Sn2HfS4Se2, 2D form | HSE06 (remark: doubtful) | electron affinity 5.42 eV
β-Li3PO4 [Pmn21, orthorhombic], point defect V_Li⁰ (site 1 of 2), 32-atom cell | PBE | avg. 1NN radial relaxation around the defect (+ outward, − inward) 0.171 Å | largest atomic shift in the host crystal 0.203 Å
Hf4ZrTi3S16 [P-3m1], neutral Hf interstitial, 24-atom cell | optB88-vdW (remark: doubtful) | total spin magnetic moment of the cell 0.341 μB | largest single-site spin moment (m_max) 0.083 μB
Rh3LaB2 [P6/mmm, hexagonal], point defect V_B⁰, 36-atom cell, from the pure elements | MACE-MPA-0 (machine-learned potential) | energy of formation 1.05 eV
ordered HfSi0.5Ge0.5 [Pmmm, orthorhombic] | PBEsol | length of lattice vector a 3.883 Å | length of lattice vector b 3.775 Å | c-axis length 4.816 Å | mass density 10.77 g/cm^3 | average nearest-neighbor distance 2.708 Å | avg. distance from Hf to its 12 NNs 2.954 Å
ordered WS1.5Se0.5 [P3m1, trigonal], point defect P_Se, 1 in 4 | PBE+D3(BJ) | length of lattice vector a 3.187 Å | c-axis length 12.09 Å | mean dopant–neighbour distance over the 3 closest atoms 2.417 Å | relative change in mean atomic volume -1.315 %
WTaS4 [P-6m2, hexagonal] | r2SCAN | density of states within about 0.4 eV of the Fermi energy 0.319 states/eV per atom
NaHS(110) [P21/m, monoclinic], 8.7 Å film | LDA | electron affinity 2.00 eV
Co6NiPdSi8 [R3] | GFN1-xTB (tight binding) | c44 61.08 GPa | highest zone-center phonon frequency of the computed cell 391.0 cm-1 | enthalpy of mixing ΔH_mix from the R3 end members Co3NiSi4 and Co3PdSi4 0.025 meV/atom | Poisson's ratio νH in the Hill approximation 0.345 | longitudinal wave speed cL in a polycrystal 6.042 km/s | polycrystalline transverse sound velocity 2.937 km/s
SbAs3N4, 2D form | SCAN | computed energy band gap 1.90 eV
wurtzite InSb(10-10) [P63mc, hexagonal], 15.9 Å film | PBEsol | IP 4.52 eV [experiment: InSb (F-43m): ionisation energy 4.77 eV]
BiSbTe3 [Cm, monoclinic], 2D form, 2 layers | HSE06@PBE | computed direct band gap 0.730 eV